amorphous Si3N4, surface groups: 4.3 NH2/nm² + 4.3 NH/nm², reaction [C2H3O2]* + HfCp2Cl2 → Cl* + [C2H3O2]Hf(C5H5)2Cl (HfCp2Cl2 = dichlorobis(cyclopentadienyl)hafnium) at a full inhibitor layer of acetic acid (bound by AcOH + NH2* → C2H3O2* + NH3; 4.3 per nm²), 1.16 nm² supercell
functional: ωB97M-V//r2SCAN+rVV10
remark: not checked against measurements; from a constrained structure, not a true saddle; its edge-sharing tetrahedra may be unusually reactive; one patch of a glass that a learned potential made; the slab has a lower form
apparent activation energy relative to the separated reactants: 1.37 eV
activation energy from the adsorbed state: 2.46 eV

bare Ru(0001) surface, reaction Hf(NO3)4 → HfN4O12* (with its ring open) at a full inhibitor layer of aniline (bound by aniline → C6H6N* + ½ H2; 1.9 per nm²), 1.57 nm² supercell
functional: rev-vdW-DF2//r2SCAN+rVV10
remark: not checked against measurements; from a constrained structure, not a true saddle
apparent activation energy relative to the separated reactants: -2.99 eV
activation energy from the adsorbed state: -0.02 eV

organosilicate glass (SiCOH) with two methyl groups to three Si (modelled as Si27C18O45H54), reaction Si-O + HCl → Si-Cl + H-O of one molecule with one Si-O bond, mean over 3 typical bonds
functional: r2SCAN on r2SCAN+rVV10 geometries
remark: barely checked against measurements; the glass is a bond-switching model; probably about 0.2 eV too low, to judge by coupled cluster on molecules
energy of the activated complex relative to the free gas and the bare glass: 1.52 eV
Ea (from the molecule's lowest state next to the bond): 1.70 eV

amorphous Al2O3 with 7.2 OH/nm², reaction Mo(cht)(CO)3 → Mo(cht)(CO)2* + CO (Mo(cht)(CO)3 = tricarbonyl(cycloheptatriene)molybdenum) at a full inhibitor layer of (dimethylamino)trimethylsilane (bound by SiMe3(NMe2) + H* → SiC3H9* + C2H7N; 2.7 per nm²), 1.11 nm² supercell
functional: ωB97M-V//r2SCAN+rVV10
remark: not checked against measurements; a spectator ligand has slipped on or left its metal; one patch of a glass that a learned potential made; the slab has a lower form
apparent activation energy relative to the separated reactants: 1.24 eV
activation energy from the adsorbed state: 2.13 eV
transition-state energy difference between the inhibited and uninhibited surfaces (inhibited − uninhibited, each at its best site): 1.06 eV
adsorbed-product state energy with respect to the isolated reactants: 0.79 eV
ΔE, separated reactants → separated products: 0.80 eV

bare Cu(111) surface, reaction [C4H9S]* + HfCp(NMe2)3 → NMe2* + [C4H9S]Hf(C5H5)(NMe2)2 (HfCp(NMe2)3 = (cyclopentadienyl)tris(dimethylamido)hafnium) at a full inhibitor layer of butanethiol (bound by BuSH → C4H9S* + ½ H2; 6.1 per nm²), less one molecule per cell,, 1.48 nm² supercell
functional: optB88-vdW//r2SCAN+rVV10
remark: not checked against measurements; a surface atom is drawn up, over an unknown barrier; an inhibitor lifts off the surface, over an unknown barrier; from a constrained structure, not a true saddle
apparent activation energy relative to the separated reactants: 1.97 eV
activation energy from the adsorbed state: 2.98 eV

amorphous SiO2 with 4.1 OH/nm², reaction O-H* + HfCl4 → O-HfCl3* + HCl at a full inhibitor layer of bis(dimethylamino)dimethylsilane (bound by SiMe2(NMe2)2 + H* → SiC4H12N* + C2H7N; 2.1 per nm²), less one molecule per cell,, 1.45 nm² supercell
functional: rev-vdW-DF2//r2SCAN+rVV10
remark: not checked against measurements; an unconfirmed saddle; one patch of a glass that a learned potential made; the reference layer relaxed to a lower form; the slab has a lower form
apparent activation energy relative to the separated reactants: -0.20 eV
activation energy from the adsorbed state: 0.62 eV
transition-state energy difference between the inhibited and uninhibited surfaces (inhibited − uninhibited, each at its best site): 0.27 eV

organosilicate glass (SiCOH) with CH3/Si = 1 (Si22C22O33H66 model), reaction Si-O + NH3 → Si-NH2 + H-O of one molecule with one Si-O bond, average of 3 typical bonds
functional: r2SCAN on r2SCAN+rVV10 geometries
remark: barely checked against measurements; the glass is a bond-switching model; probably about 0.2 eV too low, to judge by coupled cluster on molecules
energy of the activated complex relative to the free gas and the bare glass: 1.74 eV
Ea (from the molecule's lowest state next to the bond): 1.68 eV

Cu native-oxide surrogate, Cu2O(100) with 5.6 bridging OH per square nanometer, reaction O-H* + Ru(PhEt)(Et-chd) → O-Ru(Et-chd)(PhEt·H)* (Ru(PhEt)(Et-chd) = (1-ethyl-1,4-cyclohexadiene)(ethylbenzene)ruthenium), 1.43 nm² supercell
functional: optB88-vdW//r2SCAN+rVV10
remark: r2SCAN+rVV10 missed its lab check on barriers; a lower path may exist
apparent activation energy relative to the separated reactants: 0.43 eV

bare Mo(110) surface, reaction [C6H5N]H* + MoCp2H2 → [C6H5N]MoH(C5H5)2* + H2 (MoCp2H2 = bis(cyclopentadienyl)dihydridomolybdenum) at a full inhibitor layer of aniline (bound by aniline → C6H6N* + ½ H2; 2.6 per nm²), 1.54 nm² supercell
functional: optB88-vdW//r2SCAN+rVV10
remark: not checked against measurements; from a constrained structure, not a true saddle
apparent activation energy relative to the separated reactants: 2.48 eV
activation energy from the adsorbed state: 3.33 eV

amorphous hydrogenated silicon with 10 at.% hydrogen content (simulated as H12Si108), reaction Si-Si + NH3 → Si-NH2 + H-Si of one molecule with one Si-Si bond, at one 2.49 Å bond selected for its low-energy transition state, attacked Si coordinated to 4 Si, leaving Si to 4 Si at 82°, 111° and 132° to that bond
functional: r2SCAN on r2SCAN+rVV10 geometries
remark: barely checked against measurements; a learned potential made the glass; some cells of the glass have a lower form; probably about 0.2 eV too low, to judge by coupled cluster on molecules; the highest of 2 saddles
energy of the activated complex relative to the free gas and the bare glass: 0.79 eV

bare W(110) surface, reaction HfCl4 → HfCl3* + Cl* at a full inhibitor layer of 1,2-ethanedithiol (bound by ethanedithiol → C2H4* + 2 S* + H2; 2.0 per nm²), less one molecule per cell,, 1.48 nm² supercell
functional: rev-vdW-DF2//r2SCAN+rVV10
remark: not checked against measurements; from a constrained structure, not a true saddle; the inhibitors move aside, over an unknown barrier
apparent activation energy relative to the separated reactants: -1.76 eV
activation energy from the adsorbed state: 0.19 eV
transition-state energy difference between the inhibited and uninhibited surfaces (inhibited − uninhibited, each at its best site): 0.85 eV

7 at.% F-doped silica glass (SiOF) modeled as Si36F8O68, reaction Si-F + H2O → Si-OH + HF of one molecule with one Si-F bond, for a single 1.58 Å bond judged typical, the attacked silicon binding fluorine at 1.58 Å and three oxygen atoms at 1.60, 1.62 and 1.62 Å, the leaving fluorine binding 1 Si
functional: PBE0-D3(BJ) on r2SCAN+rVV10 geometries
remark: barely checked against measurements; the glass is a bond-switching model; probably about 0.2 eV too low, to judge by coupled cluster on molecules
energy of the activated complex relative to the free gas and the bare glass: 1.02 eV
Ea (from the molecule's lowest state next to the bond): 1.40 eV

TiN(100) (clean surface), reaction MoOCl4 → MoOCl3* + Cl* at a full inhibitor layer of butylphosphonic acid (bound by BuPO3H2 → PC4H10O3* + ½ H2; 5.6 per nm²), less one molecule per cell,, 1.78 nm² supercell
functional: optB88-vdW//r2SCAN+rVV10
remark: not checked against measurements; from a constrained structure, not a true saddle; its electronic state is in doubt
apparent activation energy relative to the separated reactants: -1.10 eV
transition-state energy difference between the inhibited and uninhibited surfaces (inhibited − uninhibited, each at its best site): 3.66 eV

methyl-terminated OSG (SiCOH) with Me/Si ≈ 0.33 (Si30C10O55H30 cell), reaction Si-CH3 + HF → Si-F + CH4 of one molecule with one Si-CH3 bond, for one representative 1.84 Å Si–C bond, attacked Si coordinated by 3 O and 1 C, leaving C by 3 H and 1 Si, at 111°, 111° and 111° to the breaking bond
functional: r2SCAN on r2SCAN+rVV10 geometries
remark: barely checked against measurements; the glass is a bond-switching model; probably about 0.2 eV too low, to judge by coupled cluster on molecules
energy of the activated complex relative to the free gas and the bare glass: 1.48 eV
Ea (from the molecule's lowest state next to the bond): 1.93 eV

clean (-111) facet of monoclinic HfO2, reaction HfCp(NMe2)3 → Hf(C5H5)(NMe2)2* + NMe2* (dissociative adsorption), 1.31 nm² surface cell
functional: HSE06-D3(BJ)//r2SCAN+rVV10
remark: r2SCAN+rVV10 missed its lab check on barriers; a higher saddle may lie on the way; the saddle covers only a later part of the step; the saddle may be that of another motion
TS energy vs. separated reactants: -2.31 eV
ΔE‡_rev: 0.84 eV

m-ZrO2(-111) hydroxylated with 4.5 bridging OH nm⁻², reaction O-H* + Ru(EtCp)2 → O-Ru(EtCp)* + EtCpH (Ru(EtCp)2 = bis(ethylcyclopentadienyl)ruthenium) at a full inhibitor layer of trimethoxy(propyl)silane (bound by Si(nPr)(OMe)3 + H* → SiC5H13O2* + CH4O; 2.3 per nm²), less one molecule per cell,, 1.33 nm² supercell
functional: rev-vdW-DF2//r2SCAN+rVV10
remark: not checked against measurements
apparent activation energy relative to the separated reactants: 2.02 eV
activation energy from the adsorbed state: 3.04 eV
transition-state energy difference between the inhibited and uninhibited surfaces (inhibited − uninhibited, each at its best site): 1.13 eV
adsorbed-product state energy with respect to the isolated reactants: 1.47 eV
ΔE, separated reactants → separated products: 0.99 eV